orthorhombic BeTa4Te4 (space group Pbam) / rev-vdW-DF2 / density ρ: 9.11 g/cc / energy relative to competing phases: -43 meV/atom / total DOS at the Fermi energy: 0.53 per eV per atom